Simulation summary

formula	case	theory	exciton binding energy (lowest direct state) [eV]	spectral position of the lowest-energy bright exciton [eV]	real part of the complex refractive index at 589 nm with excitonic effects
wurtzite-derived Mg₂PN₃	+2% biaxial strain in the (100) plane, other dimensions held	HSE06+BSE	0.616	5.076	2.178